Simulation summary

Task: estimate the PBEsol result for the (0001) surface of ScZn3 [P63/mmc] (8.6 Å film).
Answer: mean NN distance 2.682 angstrom, film thickness measured between the outermost atomic centers 6.566 angstrom and minimum interatomic distance 2.613 angstrom

Task: estimate the PBE result for TaWO<sub>4</sub>(010) surface [Cmmm, no. 65] (film 3.6 angstroms in thickness).
Answer: mean NN distance 1.979 angstrom, film thickness measured between the outermost atomic centers 2.645 angstrom and minimum interatomic distance 1.922 angstrom

Q: What does PBE give for B1 PbS(110) surface (film 8.5 angstroms in thickness)?
A: The mean NN distance is 2.750 angstrom, the film thickness measured between the outermost atomic centers is 6.499 angstrom and the minimum interatomic distance is 2.746 angstrom.

Q: What does PBEsol give for Mn<sub>2</sub>CoAu(110) surface [P4/mmm, no. 123] (film 8.4 angstroms in thickness) (remark: not the ground state)?
A: The mean NN distance is 2.494 angstrom, the film thickness measured between the outermost atomic centers is 6.274 angstrom and the minimum interatomic distance is 2.345 angstrom.

Task: estimate the PBE+D3(BJ) result for a sheet of HfSeTe [P3m1, no. 156] (3-layer-thick film).
Answer: mean NN distance 2.734 angstrom, z<sub>max</sub> − z<sub>min</sub> of the atomic positions 16.16 angstrom and avg. interlayer spacing 6.389 angstrom

Q: What does r²SCAN give for B1 InN(001) surface (film 11.6 angstroms in thickness)?
A: The mean NN distance is 2.319 angstrom, the film thickness measured between the outermost atomic centers is 9.310 angstrom and the minimum interatomic distance is 2.312 angstrom.

Task: estimate the PBE result for Nb<sub>2</sub>CN(11-20) surface [P3m1, no. 156] (film 6.6 angstroms in thickness).
Answer: mean NN distance 1.990 angstrom, film thickness measured between the outermost atomic centers 4.983 angstrom and minimum interatomic distance 1.952 angstrom

Task: estimate the PBE result for a (001) film of PdGe (≈10 Å thick, Ge → Si substitution at the outermost Ge sites).
Answer: mean NN distance 2.487 angstrom, z<sub>max</sub> − z<sub>min</sub> of the atomic positions 7.915 angstrom and substituent–host nearest-neighbor distance in the film 2.419 angstrom

Q: What does PBE give for NbP(110) surface [I4<sub>1</sub>md, no. 109] (film 3.5 angstroms in thickness)?
A: The mean NN distance is 2.463 angstrom, the film thickness measured between the outermost atomic centers is 2.793 angstrom and the minimum interatomic distance is 2.441 angstrom.

Q: What does PBE give for TiGeSi(001) surface [C2/c, no. 15] (film 6.5 angstroms in thickness)?
A: The mean NN distance is 2.566 angstrom, the film thickness measured between the outermost atomic centers is 4.761 angstrom and the minimum interatomic distance is 2.458 angstrom.

Task: estimate the PBEsol result for NiSi<sub>2</sub>(111) surface [Fm-3m, no. 225] (film 15.6 angstroms in thickness).
Answer: mean NN distance 2.315 angstrom, film thickness measured between the outermost atomic centers 13.78 angstrom and minimum interatomic distance 2.292 angstrom

Q: What does r²SCAN give for LaIrP(110) surface [I4<sub>1</sub>md, no. 109] (film 4.4 angstroms in thickness)?
A: The mean NN distance is 2.455 angstrom, the film thickness measured between the outermost atomic centers is 3.018 angstrom and the minimum interatomic distance is 2.208 angstrom.

Task: estimate the PBEsol result for ordered GeS<sub>0.5</sub>Te<sub>0.5</sub>(010) surface [Cm, no. 8] (film 11.9 angstroms in thickness).
Answer: mean NN distance 2.540 angstrom, film thickness measured between the outermost atomic centers 10.34 angstrom and minimum interatomic distance 2.410 angstrom

Task: estimate the PBEsol result for ordered Zr<sub>0.5</sub>Ti<sub>0.5</sub>O<sub>2</sub>(100) surface [Pmn2<sub>1</sub>, no. 31] (film 5.8 angstroms in thickness).
Answer: mean NN distance 1.840 angstrom, film thickness measured between the outermost atomic centers 5.122 angstrom and minimum interatomic distance 1.805 angstrom

Task: estimate the PBEsol result for the (010) surface of Co2AgCu [Cm] (3.9 Å film).
Answer: mean NN distance 2.366 angstrom, film thickness measured between the outermost atomic centers 2.849 angstrom and minimum interatomic distance 2.154 angstrom

Task: estimate the PBE result for NiAl<sub>5</sub>(100) surface [C2/m, no. 12] (film 13.3 angstroms in thickness).
Answer: mean NN distance 2.595 angstrom, film thickness measured between the outermost atomic centers 11.69 angstrom and minimum interatomic distance 2.516 angstrom

Q: What does PBE+D3(BJ) give for a sheet of 1T-NbSe<sub>2</sub> (2-layer-thick film)?
A: The mean NN distance is 2.597 angstrom, the z<sub>max</sub> − z<sub>min</sub> of the atomic positions is 9.533 angstrom and the avg. interlayer spacing is 6.144 angstrom.

Task: estimate the PBEsol result for CoNiGe<sub>2</sub>Si<sub>2</sub>(11-20) surface [R3m, no. 160] (film 5.8 angstroms in thickness).
Answer: mean NN distance 2.336 angstrom, film thickness measured between the outermost atomic centers 4.143 angstrom and minimum interatomic distance 2.296 angstrom

Task: estimate the PBE result for CaZrNP(11-20) surface [R3m, no. 160] (film 5.3 angstroms in thickness).
Answer: mean NN distance 2.267 angstrom, film thickness measured between the outermost atomic centers 5.007 angstrom and minimum interatomic distance 2.061 angstrom

Q: What does PBE give for zincblende MgTe(110) surface (film 11.5 angstroms in thickness)?
A: The mean NN distance is 2.771 angstrom, the film thickness measured between the outermost atomic centers is 9.550 angstrom and the minimum interatomic distance is 2.740 angstrom.

Q: What does PBEsol give for scheelite ZrGeO<sub>4</sub>(001) surface (film 10.5 angstroms in thickness)?
A: The mean NN distance is 1.833 angstrom, the film thickness measured between the outermost atomic centers is 9.680 angstrom and the minimum interatomic distance is 1.777 angstrom.

Q: What does PBE give for the (10-10) surface of MgSiP2 [R-3m] (5.1 Å film)?
A: The mean NN distance is 2.400 angstrom, the film thickness measured between the outermost atomic centers is 4.282 angstrom and the minimum interatomic distance is 2.306 angstrom.

Q: What does r²SCAN give for the (100) surface of Y2Ni2Ge [Immm] (6.1 Å film)?
A: The mean NN distance is 2.550 angstrom, the film thickness measured between the outermost atomic centers is 4.169 angstrom and the minimum interatomic distance is 2.316 angstrom.

Task: estimate the PBE result for CoCuAl<sub>2</sub>(010) surface [Pmc2<sub>1</sub>, no. 26] (film 15.3 angstroms in thickness).
Answer: mean NN distance 2.456 angstrom, film thickness measured between the outermost atomic centers 14.30 angstrom and minimum interatomic distance 2.411 angstrom

Task: estimate the PBE result for CaLiAs(10-10) surface [P-62m, no. 189] (film 18.6 angstroms in thickness).
Answer: mean NN distance 2.801 angstrom, film thickness measured between the outermost atomic centers 17.48 angstrom and minimum interatomic distance 2.668 angstrom

Q: What does PBE+D3(BJ) give for a sheet of Sb2Se2Te [R-3m] (3 layers)?
A: The mean NN distance is 2.877 angstrom, the z<sub>max</sub> − z<sub>min</sub> of the atomic positions is 26.26 angstrom and the avg. interlayer spacing is 9.561 angstrom.

Q: What does PBEsol give for the (010) surface of FeNiB [Ima2] (5.0 Å film)?
A: The mean NN distance is 2.002 angstrom, the film thickness measured between the outermost atomic centers is 4.063 angstrom and the minimum interatomic distance is 1.946 angstrom.

Task: estimate the PBE+D3(BJ) result for a sheet of CuGaI<sub>4</sub> [C2/m, no. 12] (1-layer-thick film).
Answer: mean NN distance 2.802 angstrom, z<sub>max</sub> − z<sub>min</sub> of the atomic positions 3.405 angstrom, length of lattice vector a 3.995 angstrom and b-axis length 6.901 angstrom

Q: What does PBE give for the (001) surface of SrMgO2 [Pnma] (5.7 Å film)?
A: The mean NN distance is 2.026 angstrom, the film thickness measured between the outermost atomic centers is 4.445 angstrom and the minimum interatomic distance is 1.893 angstrom.

Q: What does PBE+D3(BJ) give for a sheet of beta-HfNBr [R-3m, no. 166] (1-layer-thick film)?
A: The mean NN distance is 2.372 angstrom, the z<sub>max</sub> − z<sub>min</sub> of the atomic positions is 6.548 angstrom and the length of lattice vector a is 3.600 angstrom.

Q: What does PBE+D3(BJ) give for a sheet of Sn3SiS8 [C2/m] (2 layers)?
A: The mean NN distance is 2.442 angstrom, the z<sub>max</sub> − z<sub>min</sub> of the atomic positions is 8.829 angstrom and the avg. interlayer spacing is 5.829 angstrom.

Q: What does r²SCAN give for HfWO<sub>4</sub>(010) surface [Cmmm, no. 65] (film 13.9 angstroms in thickness)?
A: The mean NN distance is 1.995 angstrom, the film thickness measured between the outermost atomic centers is 13.03 angstrom and the minimum interatomic distance is 1.879 angstrom.